- Si: silicon with 1 C and 1 P added, and 3 Si removed, in charge state +1, structure 37b754: PBEsol energy from the start -0.43 eV